Simulation summary

[r²SCAN-D4/SMD//B3LYP-D4 with no outer waters] the aqueous conversion of [TeF3(OH)2]⁻ (distorted square pyramidal, singlet) to [TeOF3]⁻ (seesaw, singlet), balanced by liquid water (remark: not checked against measurements): ΔG° at 25 °C = 5.5 kJ mol⁻¹
[LC-ωPBE-D3(BJ)/SMD//B3LYP-D4 with no outer waters] aqueous conversion of [Cd(C6H6O7)(H2O)3] (distorted octahedral, singlet, ligand bound by 1 alcohol OH and 2 carboxyl O, protonated at carboxyl O and coordinated alcohol O) to [Cd(C6H6O7)(H2O)5] (octahedral, singlet, ligand bound by 1 carboxyl O, protonated at alcohol O and carboxyl O), balanced by liquid water; ligand, in any protonation state: citrate (remark: not checked against measurements): ΔG° at 25 °C = 29.5 kJ mol⁻¹
[PBE0-D3(BJ)/SMD//B3LYP-D4 with no outer waters] aqueous conversion of [Bi(NH3)3(H2O)5]³⁺ (distorted dodecahedral, singlet) to [Bi(NH3)3(H2O)2]³⁺ (square pyramidal, singlet), balanced by liquid water (remark: not checked against measurements): ΔG° at 25 °C = -5.7 kJ mol⁻¹
[ωB97M-V/SMD//B3LYP-D4 with no outer waters] aqueous conversion of [VCl2(OH)2(H2O)2]⁻ (octahedral, triplet) to [VCl2(OH)2]⁻ (tetrahedral, triplet), balanced by liquid water (remark: not checked against measurements): ΔG° at 25 °C = 13.3 kJ mol⁻¹
[r²SCAN-D4/SMD//B3LYP-D4 with no outer waters] aqueous conversion of [YBr(H2O)7]²⁺ (square antiprismatic, singlet) to [YBr(H2O)6]²⁺ (capped octahedral, singlet), balanced by liquid water (remark: not checked against measurements): ΔG° at 25 °C = 13.5 kJ mol⁻¹
[ωB97M-V/SMD//B3LYP-D4 with no outer waters] aqueous conversion of [Ge(C6H4NO2)(OH)3(H2O)] (distorted octahedral, singlet, ligand bound by 1 carboxyl O and 1 ring N) to [Ge(C6H4NO2)(OH)3] (trigonal bipyramidal, singlet, ligand bound by 1 carboxyl O and 1 ring N), balanced by liquid water; ligand, in any protonation state: picolinate (remark: not checked against measurements): ΔG° at 25 °C = -11.2 kJ mol⁻¹
[ωB97M-V/SMD//B3LYP-D4 with no outer waters] aqueous conversion of [La(NH2OH)(OH)(H2O)6]²⁺ (square antiprismatic, singlet, ligand bound by 1 amine N, protonated at O on N) to [La(NH2O)(H2O)7]²⁺ (capped square antiprismatic, singlet, ligand bound by 1 O on N and 1 amine N), balanced by liquid water; ligand, in any protonation state: hydroxylamine (remark: not checked against measurements): ΔG° at 25 °C = -3.6 kJ mol⁻¹
[PBE0-D3(BJ)/SMD//B3LYP-D4 with no outer waters] aqueous conversion of [WF(OH)4(H2O)]⁻ (octahedral, triplet) to [WOF(OH)2]⁻ (square planar, singlet), balanced by liquid water (remark: not checked against measurements): ΔG° at 25 °C = 3.1 kJ mol⁻¹
[LC-ωPBE-D3(BJ)/SMD//B3LYP-D4 with no outer waters] the aqueous conversion of [Mg(C6H6O7)(H2O)3] (octahedral, singlet, ligand bound by 1 alcohol OH and 2 carboxyl O, protonated at carboxyl O and coordinated alcohol O) to [Mg(C6H6O7)(H2O)4] (octahedral, singlet, ligand bound by 1 alcohol OH and 1 carboxyl O, protonated at carboxyl O and coordinated alcohol O), balanced by liquid water; ligand, in any protonation state: citrate (remark: not checked against measurements): ΔG° at 25 °C = 33.0 kJ mol⁻¹
[PBE0-D3(BJ)/SMD//B3LYP-D4 with no outer waters] the aqueous conversion of [Co(C5H7NO4)(H2O)3] (octahedral, quartet, ligand bound by 1 amine N and 2 carboxyl O) to [Co(C5H7NO4)(H2O)5] (octahedral, quartet, ligand bound by 1 carboxyl O), balanced by liquid water; ligand, in any protonation state: L-glutamate (remark: not checked against measurements): ΔG° at 25 °C = 37.1 kJ mol⁻¹
[r²SCAN-D4/SMD//B3LYP-D4 with no outer waters] aqueous conversion of [B(C2H3O2)2(OH)(H2O)] (tetrahedral, singlet, ligand bound by 2 carboxyl O) to [B(C2H3O2)(C2H4O2)(OH)2] (tetrahedral, singlet, ligand bound by 2 carboxyl O, protonated at carboxyl O), balanced by liquid water; ligand, in any protonation state: acetate (remark: not checked against measurements): ΔG° at 25 °C = -6.8 kJ mol⁻¹
[r²SCAN-D4/SMD//B3LYP-D4 with no outer waters] aqueous conversion of [Ce(H2PO4)2(H2O)6]⁺ (square antiprismatic, doublet, ligand bound by 2 phosphoryl O, protonated at phosphoryl O ×4) to [Ce(H2PO4)2(H2O)5]⁺ (pentagonal bipyramidal, doublet, ligand bound by 2 phosphoryl O, protonated at phosphoryl O ×4), balanced by liquid water; ligand, in any protonation state: phosphate (remark: not checked against measurements; Ce's f orbital was held fixed, which can move it by several kJ/mol): ΔG° at 25 °C = 17.0 kJ mol⁻¹